Relaxed structures from a DFT study of SiH adsorbed on Si-terminated Mo3Si(110) precovered with 5.9 O per nm²

They can include metastable forms and reference structures, such as a clean host or a free molecule. Learned potentials proposed many of the starting structures, and made any amorphous part.

A slab (HMo48O8Si25), relaxed in rev-vdW-DF2 with the first 32 atoms held:
82
Lattice="11.9807 0 0 -3.9936 11.2955 0 0 0 22.5" pbc="T T F"
Si 5.99 0 6
Si 9.984 1.412 6
Si 1.997 2.824 6
Si 5.99 4.236 6
Si -1.997 5.648 6
Si 1.997 7.06 6
Si 5.99 8.472 6
Si -1.997 9.884 6
Mo 0.499 0.706 6.865
Mo 3.494 0.706 6.865
Mo -0.499 3.53 6.865
Mo 8.486 3.53 6.865
Mo 4.493 6.354 6.865
Mo 7.488 6.354 6.865
Mo 0.499 9.178 6.865
Mo 3.494 9.178 6.865
Mo 7.987 0.706 7.729
Mo 5.99 2.118 7.729
Mo 3.994 3.53 7.729
Mo 1.997 4.942 7.729
Mo 0 6.354 7.729
Mo -1.997 7.766 7.729
Mo 7.987 9.178 7.729
Mo 5.99 10.589 7.729
Mo 1.498 2.118 8.594
Mo 10.483 2.118 8.594
Mo 6.489 4.942 8.594
Mo 9.485 4.942 8.594
Mo 2.496 7.766 8.594
Mo 5.491 7.766 8.594
Mo -1.498 10.589 8.594
Mo 1.498 10.589 8.594
Si 7.995 2.807 9.446
Si 7.958 7.052 9.436
Si 7.989 11.286 9.408
Si 4.005 1.4 9.453
Si 0.004 4.247 9.459
Si 4 5.645 9.472
Si 0.001 8.489 9.467
Si 3.979 9.888 9.451
Mo 9.464 0.617 10.304
Mo 5.476 3.45 10.339
Mo 2.568 3.559 10.299
Mo -1.453 6.41 10.314
Mo -2.532 9.111 10.33
Mo 6.53 9.243 10.322
Mo 6.548 0.766 10.384
Mo 1.479 6.279 10.371
Mo 1.906 0.726 11.115
Mo -0.039 2.171 11.138
Mo 3.967 7.808 11.13
Mo 9.936 3.528 11.158
Mo 7.957 4.918 11.17
Mo 5.928 6.366 11.184
Mo 1.93 9.23 11.168
Mo -0.084 10.672 11.163
Mo 8.354 7.643 12.067
Mo -0.508 7.886 12.125
Mo 4.461 10.539 12.106
Mo 7.54 10.74 12.096
Mo 7.581 2.049 12.246
Mo 4.373 2.12 12.161
Mo 3.474 4.9 12.193
Mo 0.503 4.972 12.219
Si 10.019 1.409 12.701
Si 1.847 2.795 12.708
Si 9.866 5.742 12.722
Si 5.956 8.552 12.735
Si 2.006 11.204 12.748
Si 6.15 4.217 12.75
Si 2.217 7.149 12.779
Si -2.07 9.837 12.754
O 1.21 8.386 13.225
O 4.486 0.277 13.257
O 5.217 5.462 13.275
O 7.332 0.313 13.643
O 6.046 2.782 13.572
O 3.231 3.198 13.587
O 2.05 5.73 13.617
O -0.694 6.064 13.57
Si 7.924 9.157 14.033
H 7.905 9.171 15.526

A slab (HMo48O8Si25), relaxed in rev-vdW-DF2 with the first 32 atoms held:
82
Lattice="11.9807 0 0 -3.9936 11.2955 0 0 0 22.5" pbc="T T F"
Si 5.99 0 6
Si 9.984 1.412 6
Si 1.997 2.824 6
Si 5.99 4.236 6
Si -1.997 5.648 6
Si 1.997 7.06 6
Si 5.99 8.472 6
Si -1.997 9.884 6
Mo 0.499 0.706 6.865
Mo 3.494 0.706 6.865
Mo -0.499 3.53 6.865
Mo 8.486 3.53 6.865
Mo 4.493 6.354 6.865
Mo 7.488 6.354 6.865
Mo 0.499 9.178 6.865
Mo 3.494 9.178 6.865
Mo 7.987 0.706 7.729
Mo 5.99 2.118 7.729
Mo 3.994 3.53 7.729
Mo 1.997 4.942 7.729
Mo 0 6.354 7.729
Mo -1.997 7.766 7.729
Mo 7.987 9.178 7.729
Mo 5.99 10.589 7.729
Mo 1.498 2.118 8.594
Mo 10.483 2.118 8.594
Mo 6.489 4.942 8.594
Mo 9.485 4.942 8.594
Mo 2.496 7.766 8.594
Mo 5.491 7.766 8.594
Mo -1.498 10.589 8.594
Mo 1.498 10.589 8.594
Si -0.007 4.258 9.436
Si 7.985 7.048 9.427
Si -3.984 11.291 9.415
Si 3.997 1.428 9.456
Si 7.982 2.824 9.467
Si 3.99 5.662 9.467
Si 0.014 8.481 9.458
Si 3.997 9.864 9.463
Mo 9.442 0.65 10.319
Mo 6.523 0.77 10.343
Mo 2.501 3.625 10.296
Mo -1.464 6.438 10.306
Mo -2.542 9.102 10.326
Mo 6.519 9.234 10.332
Mo 5.417 3.493 10.374
Mo 1.439 6.306 10.367
Mo 2.041 0.702 11.137
Mo 10.085 3.525 11.149
Mo 6.066 6.329 11.126
Mo 0.059 2.127 11.15
Mo 8.054 4.868 11.167
Mo 4.057 7.695 11.18
Mo 2.059 9.156 11.17
Mo 0.016 10.588 11.151
Mo 7.625 10.71 12.049
Mo 8.433 7.603 12.105
Mo -0.462 7.825 12.103
Mo 4.5 10.499 12.133
Mo 7.613 2.084 12.172
Mo 4.457 2.203 12.229
Mo 0.461 4.94 12.213
Mo 3.514 4.955 12.17
Si 10.135 1.333 12.734
Si 2.025 2.75 12.696
Si -1.99 5.664 12.702
Si 1.951 7.163 12.743
Si -1.954 9.824 12.723
Si 1.821 11.283 12.74
Si 6.027 4.469 12.799
Si 6.065 8.516 12.761
O 2.768 10.018 13.229
O 7.509 3.91 13.253
O 3.461 6.805 13.265
O 8.729 0.966 13.59
O 5.955 1.418 13.563
O 4.709 3.886 13.625
O 1.901 4.198 13.56
O 0.635 6.704 13.634
Si 8.061 9.203 14.026
H 8.08 9.203 15.519

A slab (HMo48O8Si25), relaxed in rev-vdW-DF2 with the first 32 atoms held:
82
Lattice="11.9807 0 0 -3.9936 11.2955 0 0 0 22.5" pbc="T T F"
Si 5.99 0 6
Si 9.984 1.412 6
Si 1.997 2.824 6
Si 5.99 4.236 6
Si -1.997 5.648 6
Si 1.997 7.06 6
Si 5.99 8.472 6
Si -1.997 9.884 6
Mo 0.499 0.706 6.865
Mo 3.494 0.706 6.865
Mo -0.499 3.53 6.865
Mo 8.486 3.53 6.865
Mo 4.493 6.354 6.865
Mo 7.488 6.354 6.865
Mo 0.499 9.178 6.865
Mo 3.494 9.178 6.865
Mo 7.987 0.706 7.729
Mo 5.99 2.118 7.729
Mo 3.994 3.53 7.729
Mo 1.997 4.942 7.729
Mo 0 6.354 7.729
Mo -1.997 7.766 7.729
Mo 7.987 9.178 7.729
Mo 5.99 10.589 7.729
Mo 1.498 2.118 8.594
Mo 10.483 2.118 8.594
Mo 6.489 4.942 8.594
Mo 9.485 4.942 8.594
Mo 2.496 7.766 8.594
Mo 5.491 7.766 8.594
Mo -1.498 10.589 8.594
Mo 1.498 10.589 8.594
Si 4.003 1.43 9.426
Si 8 7.069 9.434
Si 0.004 8.481 9.448
Si 0.01 0.001 9.464
Si 8.016 2.828 9.48
Si -0.022 4.212 9.482
Si 3.991 5.643 9.451
Si 3.989 9.876 9.464
Mo 6.559 0.758 10.295
Mo 5.481 3.454 10.315
Mo 2.565 3.593 10.328
Mo -1.448 6.413 10.3
Mo -2.541 9.124 10.344
Mo 6.525 9.201 10.289
Mo 9.46 0.613 10.387
Mo 1.444 6.298 10.359
Mo 7.971 5.039 11.148
Mo 5.927 6.378 11.138
Mo 0.006 10.687 11.093
Mo 2.008 0.765 11.153
Mo -0.091 2.1 11.184
Mo 9.923 3.603 11.226
Mo 3.903 7.77 11.171
Mo 1.954 9.267 11.173
Mo 0.454 4.915 12.137
Mo 8.381 7.744 12.112
Mo -0.547 7.91 12.118
Mo 4.509 2.145 12.194
Mo 7.444 2.221 12.152
Mo 3.535 4.961 12.171
Mo 7.447 10.458 12.248
Mo 4.455 10.565 12.215
Si 5.87 0.058 12.702
Si 1.913 2.892 12.678
Si 6.003 4.397 12.702
Si -1.967 5.817 12.728
Si 5.778 8.405 12.709
Si -1.969 9.92 12.712
Si 10.122 1.423 12.808
Si 2.044 7.098 12.758
O 9.184 2.698 13.269
O 1.09 8.313 13.328
Si 0.905 0.779 13.43
O 7.28 0.427 13.539
O 6.037 2.96 13.584
O 3.313 3.243 13.554
O 2.003 5.662 13.588
O 7.178 8.724 13.598
O 5.934 11.268 13.62
H 1.148 1.167 14.855

A slab (HMo48O8Si25), relaxed in rev-vdW-DF2 with the first 32 atoms held:
82
Lattice="11.9807 0 0 -3.9936 11.2955 0 0 0 22.5" pbc="T T F"
Si 5.99 0 6
Si 9.984 1.412 6
Si 1.997 2.824 6
Si 5.99 4.236 6
Si -1.997 5.648 6
Si 1.997 7.06 6
Si 5.99 8.472 6
Si -1.997 9.884 6
Mo 0.499 0.706 6.865
Mo 3.494 0.706 6.865
Mo -0.499 3.53 6.865
Mo 8.486 3.53 6.865
Mo 4.493 6.354 6.865
Mo 7.488 6.354 6.865
Mo 0.499 9.178 6.865
Mo 3.494 9.178 6.865
Mo 7.987 0.706 7.729
Mo 5.99 2.118 7.729
Mo 3.994 3.53 7.729
Mo 1.997 4.942 7.729
Mo 0 6.354 7.729
Mo -1.997 7.766 7.729
Mo 7.987 9.178 7.729
Mo 5.99 10.589 7.729
Mo 1.498 2.118 8.594
Mo 10.483 2.118 8.594
Mo 6.489 4.942 8.594
Mo 9.485 4.942 8.594
Mo 2.496 7.766 8.594
Mo 5.491 7.766 8.594
Mo -1.498 10.589 8.594
Mo 1.498 10.589 8.594
Si 7.988 2.825 9.449
Si 7.999 7.069 9.441
Si 4.013 9.887 9.431
Si 3.995 1.399 9.461
Si -0.004 4.221 9.48
Si 3.982 5.646 9.452
Si 0.013 8.493 9.492
Si -3.99 11.291 9.472
Mo 6.541 0.773 10.309
Mo 5.441 3.466 10.322
Mo 2.556 3.583 10.317
Mo 1.443 6.281 10.338
Mo -1.451 6.386 10.285
Mo -2.506 9.102 10.329
Mo 6.562 9.226 10.321
Mo 9.456 0.654 10.351
Mo 7.92 5.016 11.12
Mo 5.932 6.41 11.141
Mo 3.937 7.794 11.136
Mo 2.013 9.253 11.123
Mo 1.945 0.753 11.159
Mo -0.07 2.143 11.19
Mo 9.912 3.601 11.182
Mo -0.043 10.672 11.248
Mo 7.433 2.317 12.097
Mo 4.476 10.561 12.12
Mo 4.518 2.17 12.217
Mo 0.428 4.939 12.204
Mo 3.456 4.987 12.177
Mo -0.567 7.783 12.225
Mo 8.437 7.763 12.184
Mo 7.486 10.571 12.206
Si 6.085 0.12 12.724
Si 1.849 2.845 12.701
Si 5.914 4.457 12.716
Si 9.815 5.664 12.699
Si 1.932 7.191 12.688
Si 5.837 8.465 12.692
Si -2.062 10.019 12.749
Si 10.035 1.456 12.758
O 9.129 2.718 13.302
Si 0.833 9.465 13.417
O 9.959 0.019 13.594
O 6.051 3.038 13.602
O 3.247 3.225 13.567
O 2.027 5.759 13.572
O -0.777 6.029 13.583
O -2.049 8.53 13.575
O 7.228 8.825 13.572
H 1.043 9.639 14.887

A slab (HMo48O8Si25), relaxed in rev-vdW-DF2 with the first 32 atoms held:
82
Lattice="11.9807 0 0 -3.9936 11.2955 0 0 0 22.5" pbc="T T F"
Si 5.99 0 6
Si 9.984 1.412 6
Si 1.997 2.824 6
Si 5.99 4.236 6
Si -1.997 5.648 6
Si 1.997 7.06 6
Si 5.99 8.472 6
Si -1.997 9.884 6
Mo 0.499 0.706 6.865
Mo 3.494 0.706 6.865
Mo -0.499 3.53 6.865
Mo 8.486 3.53 6.865
Mo 4.493 6.354 6.865
Mo 7.488 6.354 6.865
Mo 0.499 9.178 6.865
Mo 3.494 9.178 6.865
Mo 7.987 0.706 7.729
Mo 5.99 2.118 7.729
Mo 3.994 3.53 7.729
Mo 1.997 4.942 7.729
Mo 0 6.354 7.729
Mo -1.997 7.766 7.729
Mo 7.987 9.178 7.729
Mo 5.99 10.589 7.729
Mo 1.498 2.118 8.594
Mo 10.483 2.118 8.594
Mo 6.489 4.942 8.594
Mo 9.485 4.942 8.594
Mo 2.496 7.766 8.594
Mo 5.491 7.766 8.594
Mo -1.498 10.589 8.594
Mo 1.498 10.589 8.594
Si 4.013 1.4 9.435
Si 7.983 2.829 9.424
Si 4.007 5.628 9.433
Si 11.959 0.023 9.461
Si 0.017 4.23 9.462
Si 7.984 7.068 9.459
Si 0.001 8.469 9.476
Si 3.967 9.881 9.472
Mo 9.426 0.652 10.341
Mo 6.54 0.769 10.312
Mo 5.48 3.438 10.303
Mo 1.5 6.278 10.336
Mo -1.438 6.386 10.348
Mo 6.528 9.243 10.307
Mo 2.57 3.585 10.368
Mo -2.533 9.141 10.359
Mo 1.98 0.777 11.068
Mo 9.92 3.539 11.112
Mo 7.934 4.977 11.147
Mo 5.905 6.339 11.146
Mo -0.026 2.178 11.177
Mo 3.959 7.755 11.15
Mo 1.921 9.192 11.213
Mo -0.051 10.622 11.183
Mo 4.473 2.034 12.081
Mo 8.406 7.731 12.119
Mo 4.395 10.515 12.118
Mo 7.548 2.235 12.166
Mo 3.572 4.848 12.236
Mo 0.497 4.933 12.159
Mo -0.528 7.739 12.186
Mo 7.49 10.684 12.154
Si 6.007 0.091 12.708
Si 9.963 1.409 12.74
Si 6.012 4.189 12.695
Si 5.979 8.533 12.701
Si 2.038 2.614 12.787
Si 9.984 5.394 12.778
Si 2.209 7.064 12.78
Si -1.964 9.975 12.837
O 0.539 3.098 13.247
O 8.49 5.94 13.214
O 1.231 8.295 13.265
O -2.024 8.458 13.537
O 3.356 3.129 13.644
O 2.07 5.614 13.579
O -0.699 6.033 13.59
O -3.106 10.906 13.588
H 7.478 2.07 14.02
Si 8.305 0.635 14.302

A slab (Mo48O8Si24), relaxed in rev-vdW-DF2 with the first 32 atoms held:
80
Lattice="11.9807 0 0 -3.9936 11.2955 0 0 0 22.5" pbc="T T F"
Si 5.99 0 6
Si 9.984 1.412 6
Si 1.997 2.824 6
Si 5.99 4.236 6
Si -1.997 5.648 6
Si 1.997 7.06 6
Si 5.99 8.472 6
Si -1.997 9.884 6
Mo 0.499 0.706 6.865
Mo 3.494 0.706 6.865
Mo -0.499 3.53 6.865
Mo 8.486 3.53 6.865
Mo 4.493 6.354 6.865
Mo 7.488 6.354 6.865
Mo 0.499 9.178 6.865
Mo 3.494 9.178 6.865
Mo 7.987 0.706 7.729
Mo 5.99 2.118 7.729
Mo 3.994 3.53 7.729
Mo 1.997 4.942 7.729
Mo 0 6.354 7.729
Mo -1.997 7.766 7.729
Mo 7.987 9.178 7.729
Mo 5.99 10.589 7.729
Mo 1.498 2.118 8.594
Mo 10.483 2.118 8.594
Mo 6.489 4.942 8.594
Mo 9.485 4.942 8.594
Mo 2.496 7.766 8.594
Mo 5.491 7.766 8.594
Mo -1.498 10.589 8.594
Mo 1.498 10.589 8.594
Si 7.994 2.808 9.447
Si -3.989 11.293 9.416
Si 4.006 1.399 9.46
Si 0.006 4.247 9.461
Si 4.001 5.646 9.478
Si 7.956 7.039 9.46
Si 0.008 8.491 9.467
Si 3.976 9.887 9.45
Mo 9.463 0.617 10.306
Mo 5.476 3.46 10.344
Mo 2.566 3.556 10.301
Mo -1.447 6.413 10.308
Mo -2.537 9.103 10.311
Mo 6.537 9.243 10.303
Mo 6.544 0.765 10.38
Mo 1.483 6.277 10.371
Mo 1.904 0.726 11.134
Mo -0.043 2.159 11.133
Mo 3.982 7.823 11.144
Mo 9.933 3.522 11.158
Mo 7.951 4.923 11.183
Mo 5.931 6.375 11.207
Mo 1.93 9.231 11.171
Mo -0.097 10.656 11.182
Mo 8.398 7.735 12.079
Mo -0.523 7.875 12.127
Mo 4.478 10.535 12.115
Mo 7.492 10.669 12.087
Mo 4.38 2.124 12.165
Mo 7.57 2.057 12.237
Mo 3.472 4.897 12.199
Mo 0.508 4.966 12.216
Si 10.016 1.398 12.691
Si 1.844 2.794 12.713
Si 9.87 5.726 12.681
Si 6.005 8.575 12.712
Si -2.117 9.845 12.708
Si 2.011 11.196 12.747
Si 6.148 4.218 12.762
Si 2.224 7.152 12.784
O 1.196 8.374 13.223
O 4.492 0.278 13.255
O 5.211 5.462 13.284
O 7.338 0.319 13.635
O 6.04 2.779 13.577
O 3.23 3.199 13.588
O 2.042 5.728 13.616
O -0.71 6.076 13.554
